Simulation summary

When BaSr3 (Pm-3m, No. 221) is calculated with DFT-r2SCAN, the elongation of the Wulff polyhedron is 1, the flatness of the minimum-surface-energy crystal shape is 1, the area-averaged γ of the equilibrium crystal shape (ECS) is 0.319 J/m2 and the formation energy of a 5 nm nanoparticle is 0.167 eV per atom.

When Ni3O2(BO3) (Pbam, No. 55) is calculated with DFT-r2SCAN, the elongation of the Wulff polyhedron is 1.3, the flatness of the minimum-surface-energy crystal shape is 1.29, the percentage area of the main crystallographic form in the equilibrium habit is 29 %, the area-averaged γ of the equilibrium crystal shape (ECS) is 1.376 J/m2, the formation energy of a 5 nm nanoparticle is -1.480 eV per atom and the sphericity Ψ of the equilibrium particle shape is 0.90.

When 1T-PtTe2 is calculated with r²SCAN+rVV10, the elongation of the Wulff polyhedron is 1, the flatness of the minimum-surface-energy crystal shape is 2.818, the percentage area of the main crystallographic form in the equilibrium habit is 41 %, the area-averaged γ of the equilibrium crystal shape (ECS) is 0.50 J/m2, the formation energy of a 5 nm nanoparticle is -0.307 eV per atom and the sphericity Ψ of the equilibrium particle shape is 0.78.

When Sc3As2Se (Immm) is calculated with DFT-r2SCAN, the elongation of the Wulff polyhedron is 1, the flatness of the minimum-surface-energy crystal shape is 1.02, the area-averaged γ of the equilibrium crystal shape (ECS) is 0.68 J/m2, the formation energy of a 5 nm nanoparticle is -1.596 eV per atom and the sphericity Ψ of the equilibrium particle shape is 0.81.

We ran DFT-r2SCAN on KBa2Bi3O9 (P-3m1, No. 164) and found that its elongation of the Wulff polyhedron is 1, its flatness of the minimum-surface-energy crystal shape is 1.055, its percentage area of the main crystallographic form in the equilibrium habit is 16 %, its area-averaged γ of the equilibrium crystal shape (ECS) is 0.78 J/m2, its formation energy of a 5 nm nanoparticle is -1.676 eV per atom and its sphericity Ψ of the equilibrium particle shape is 0.96.

We ran DFT-r2SCAN on La4Os6O19 (I23, No. 197) (remark: with most of the surface rearranged) and found that its elongation of the Wulff polyhedron is 1, its flatness of the minimum-surface-energy crystal shape is 1, its area-averaged γ of the equilibrium crystal shape (ECS) is 1.413 J/m2, its formation energy of a 5 nm nanoparticle is -1.956 eV per atom and its sphericity Ψ of the equilibrium particle shape is 0.98.

When Cs2Cd3Te4 (Ibam, No. 72) is calculated with r²SCAN+rVV10, the elongation of the Wulff polyhedron is 1.23, the flatness of the minimum-surface-energy crystal shape is 1.15, the area-averaged γ of the equilibrium crystal shape (ECS) is 0.32 J/m2, the formation energy of a 5 nm nanoparticle is -0.772 eV per atom and the sphericity Ψ of the equilibrium particle shape is 0.92.

We ran r²SCAN+rVV10 on Sr2SiTe2S2 (P21/m, No. 11) and found that its elongation of the Wulff polyhedron is 1.03, its flatness of the minimum-surface-energy crystal shape is 1.268, its percentage area of the main crystallographic form in the equilibrium habit is 36 %, its area-averaged γ of the equilibrium crystal shape (ECS) is 0.41 J/m2, its formation energy of a 5 nm nanoparticle is -1.432 eV per atom and its sphericity Ψ of the equilibrium particle shape is 0.87.

We ran DFT-r2SCAN on Y3SnN2 (P63/mmc) and found that its elongation of the Wulff polyhedron is 1.53, its flatness of the minimum-surface-energy crystal shape is 1, its percentage area of the main crystallographic form in the equilibrium habit is 42 %, its area-averaged γ of the equilibrium crystal shape (ECS) is 1.29 J/m2, its formation energy of a 5 nm nanoparticle is -1.344 eV per atom and its sphericity Ψ of the equilibrium particle shape is 0.92.

We ran DFT-r2SCAN on MgV4O10 (P-1, No. 2) and found that its elongation of the Wulff polyhedron is 1.45, its flatness of the minimum-surface-energy crystal shape is 1.05, its percentage area of the main crystallographic form in the equilibrium habit is 22 %, its area-averaged γ of the equilibrium crystal shape (ECS) is 0.648 J/m2, its formation energy of a 5 nm nanoparticle is -2.569 eV per atom and its sphericity Ψ of the equilibrium particle shape is 0.89.

When Sc3Zr5N8 (R-3m, No. 166) is calculated with DFT-r2SCAN, the elongation of the Wulff polyhedron is 1, the flatness of the minimum-surface-energy crystal shape is 1, the percentage area of the main crystallographic form in the equilibrium habit is 100 %, the area-averaged γ of the equilibrium crystal shape (ECS) is 1.518 J/m2 and the formation energy of a 5 nm nanoparticle is -1.894 eV per atom.

We ran DFT-r2SCAN on HfZr5N5 (C2/m, No. 12) and found that its elongation of the Wulff polyhedron is 1, its flatness of the minimum-surface-energy crystal shape is 1.001, its percentage area of the main crystallographic form in the equilibrium habit is 33 %, its area-averaged γ of the equilibrium crystal shape (ECS) is 1.67 J/m2, its formation energy of a 5 nm nanoparticle is -1.588 eV per atom and its sphericity Ψ of the equilibrium particle shape is 0.82.

We ran DFT-r2SCAN on C15 YIr2 and found that its elongation of the Wulff polyhedron is 1, its flatness of the minimum-surface-energy crystal shape is 1, its area-averaged γ of the equilibrium crystal shape (ECS) is 2.124 J/m2, its formation energy of a 5 nm nanoparticle is -0.585 eV per atom and its sphericity Ψ of the equilibrium particle shape is 0.99.

We ran r²SCAN+rVV10 on Hf3N (R-3c, No. 167) and found that its elongation of the Wulff polyhedron is 1.06, its flatness of the minimum-surface-energy crystal shape is 1, its area-averaged γ of the equilibrium crystal shape (ECS) is 2.409 J/m2, its formation energy of a 5 nm nanoparticle is -0.743 eV per atom and its sphericity Ψ of the equilibrium particle shape is 0.95.

We ran r²SCAN+rVV10 on BiIn2Te3 (Immm, No. 71) and found that its elongation of the Wulff polyhedron is 1.06, its flatness of the minimum-surface-energy crystal shape is 1.037, its area-averaged γ of the equilibrium crystal shape (ECS) is 0.39 J/m2, its formation energy of a 5 nm nanoparticle is -0.214 eV per atom and its sphericity Ψ of the equilibrium particle shape is 0.95.

When NaNi2Al9 (P6/mmm, No. 191) is calculated with DFT-r2SCAN, the elongation of the Wulff polyhedron is 1, the flatness of the minimum-surface-energy crystal shape is 1.03, the percentage area of the main crystallographic form in the equilibrium habit is 50 %, the area-averaged γ of the equilibrium crystal shape (ECS) is 1.107 J/m2, the formation energy of a 5 nm nanoparticle is -0.151 eV per atom and the sphericity Ψ of the equilibrium particle shape is 0.95.

We ran DFT-r2SCAN on Zr3ZnN (Cmcm, No. 63) and found that its elongation of the Wulff polyhedron is 1, its flatness of the minimum-surface-energy crystal shape is 1.14, its percentage area of the main crystallographic form in the equilibrium habit is 26.1 %, its area-averaged γ of the equilibrium crystal shape (ECS) is 1.92 J/m2, its formation energy of a 5 nm nanoparticle is -0.753 eV per atom and its sphericity Ψ of the equilibrium particle shape is 0.95.

When antiperovskite Ce3AlN is calculated with DFT-r2SCAN, the elongation of the Wulff polyhedron is 1, the flatness of the minimum-surface-energy crystal shape is 1, the percentage area of the main crystallographic form in the equilibrium habit is 56 %, the area-averaged γ of the equilibrium crystal shape (ECS) is 1.062 J/m2, the formation energy of a 5 nm nanoparticle is -0.675 eV per atom and the sphericity Ψ of the equilibrium particle shape is 0.93.

We ran DFT-r2SCAN on Ti4AlSi7 (I-4m2, No. 119) and found that its elongation of the Wulff polyhedron is 1, its flatness of the minimum-surface-energy crystal shape is 1.034, its percentage area of the main crystallographic form in the equilibrium habit is 32 %, its area-averaged γ of the equilibrium crystal shape (ECS) is 1.80 J/m2, its formation energy of a 5 nm nanoparticle is -0.356 eV per atom and its sphericity Ψ of the equilibrium particle shape is 0.96.

When A-site-ordered spinel LiInCr4S8 is calculated with DFT-r2SCAN, the elongation of the Wulff polyhedron is 1, the flatness of the minimum-surface-energy crystal shape is 1, the percentage area of the main crystallographic form in the equilibrium habit is 69 %, the area-averaged γ of the equilibrium crystal shape (ECS) is 0.63 J/m2 and the formation energy of a 5 nm nanoparticle is -1.001 eV per atom.

When Fe5Co6Ga (Immm, No. 71) is calculated with DFT-r2SCAN, the elongation of the Wulff polyhedron is 1.02, the flatness of the minimum-surface-energy crystal shape is 1.03, the area-averaged γ of the equilibrium crystal shape (ECS) is 2.63 J/m2, the formation energy of a 5 nm nanoparticle is 0.001 eV per atom and the sphericity Ψ of the equilibrium particle shape is 0.96.

When La2ZrN3 (Immm) is calculated with DFT-r2SCAN, the elongation of the Wulff polyhedron is 1.01, the flatness of the minimum-surface-energy crystal shape is 1.056, the percentage area of the main crystallographic form in the equilibrium habit is 56 %, the area-averaged γ of the equilibrium crystal shape (ECS) is 0.80 J/m2, the formation energy of a 5 nm nanoparticle is -1.502 eV per atom and the sphericity Ψ of the equilibrium particle shape is 0.84.

We ran r²SCAN+rVV10 on Sc6SbSe5 (C2/m, No. 12) and found that its elongation of the Wulff polyhedron is 1, its flatness of the minimum-surface-energy crystal shape is 1.1, its area-averaged γ of the equilibrium crystal shape (ECS) is 0.657 J/m2, its formation energy of a 5 nm nanoparticle is -1.580 eV per atom and its sphericity Ψ of the equilibrium particle shape is 0.81.

When Ti3IrO (Cmcm, No. 63) is calculated with DFT-r2SCAN, the elongation of the Wulff polyhedron is 1.1, the flatness of the minimum-surface-energy crystal shape is 1.03, the percentage area of the main crystallographic form in the equilibrium habit is 24 %, the area-averaged γ of the equilibrium crystal shape (ECS) is 2.092 J/m2, the formation energy of a 5 nm nanoparticle is -1.379 eV per atom and the sphericity Ψ of the equilibrium particle shape is 0.95.

When BiInO4 (Cmmm, No. 65) is calculated with DFT-r2SCAN, the elongation of the Wulff polyhedron is 1.36, the flatness of the minimum-surface-energy crystal shape is 1.27, the percentage area of the main crystallographic form in the equilibrium habit is 53 %, the area-averaged γ of the equilibrium crystal shape (ECS) is 0.849 J/m2, the formation energy of a 5 nm nanoparticle is -1.201 eV per atom and the sphericity Ψ of the equilibrium particle shape is 0.86.

We ran r²SCAN+rVV10 on PuI3 (Cmcm) and found that its elongation of the Wulff polyhedron is 2.2, its flatness of the minimum-surface-energy crystal shape is 1.52, its percentage area of the main crystallographic form in the equilibrium habit is 42 %, its area-averaged γ of the equilibrium crystal shape (ECS) is 0.20 J/m2, its formation energy of a 5 nm nanoparticle is -1.350 eV per atom and its sphericity Ψ of the equilibrium particle shape is 0.77.

We ran r²SCAN+rVV10 on Y5In2O (Pnma, No. 62) and found that its elongation of the Wulff polyhedron is 1.04, its flatness of the minimum-surface-energy crystal shape is 1.05, its percentage area of the main crystallographic form in the equilibrium habit is 16 %, its area-averaged γ of the equilibrium crystal shape (ECS) is 1.157 J/m2, its formation energy of a 5 nm nanoparticle is -0.883 eV per atom and its sphericity Ψ of the equilibrium particle shape is 0.96.

When BaRhBi2 (Cmcm) is calculated with r²SCAN+rVV10, the elongation of the Wulff polyhedron is 1.04, the flatness of the minimum-surface-energy crystal shape is 1.01, the percentage area of the main crystallographic form in the equilibrium habit is 37 %, the area-averaged γ of the equilibrium crystal shape (ECS) is 0.74 J/m2, the formation energy of a 5 nm nanoparticle is -0.504 eV per atom and the sphericity Ψ of the equilibrium particle shape is 0.96.

When Ba2NbO4 (I4/mmm) is calculated with r²SCAN+rVV10, the elongation of the Wulff polyhedron is 1, the flatness of the minimum-surface-energy crystal shape is 1.57, the percentage area of the main crystallographic form in the equilibrium habit is 43 %, the area-averaged γ of the equilibrium crystal shape (ECS) is 0.879 J/m2, the formation energy of a 5 nm nanoparticle is -2.971 eV per atom and the sphericity Ψ of the equilibrium particle shape is 0.86.

We ran DFT-r2SCAN on HfSiAs (P4/nmm, No. 129) (remark: with most of the surface rearranged) and found that its elongation of the Wulff polyhedron is 1, its flatness of the minimum-surface-energy crystal shape is 1.59, its percentage area of the main crystallographic form in the equilibrium habit is 34.7 %, its area-averaged γ of the equilibrium crystal shape (ECS) is 1.20 J/m2, its formation energy of a 5 nm nanoparticle is -0.571 eV per atom and its sphericity Ψ of the equilibrium particle shape is 0.90.

When Hg4Te2SeS (I-42m, No. 121) is calculated with r²SCAN+rVV10, the elongation of the Wulff polyhedron is 1, the flatness of the minimum-surface-energy crystal shape is 1.19, the percentage area of the main crystallographic form in the equilibrium habit is 56 %, the area-averaged γ of the equilibrium crystal shape (ECS) is 0.263 J/m2, the formation energy of a 5 nm nanoparticle is -0.101 eV per atom and the sphericity Ψ of the equilibrium particle shape is 0.92.

We ran r²SCAN+rVV10 on TlTbTe2 (R-3m, No. 166) and found that its elongation of the Wulff polyhedron is 1, its flatness of the minimum-surface-energy crystal shape is 1.49, its area-averaged γ of the equilibrium crystal shape (ECS) is 0.42 J/m2, its formation energy of a 5 nm nanoparticle is -1.120 eV per atom and its sphericity Ψ of the equilibrium particle shape is 0.86.